{"formula": "Ca8AgPd3", "sg": "P422, #89", "xc": "HSE06", "volume [A^3/atom]": 29}
{"formula": "V3PtN", "sg": "Pm-3m, #221", "xc": "PET-MAD-S 1.6 (machine-learned potential)", "volume [A^3/atom]": 12}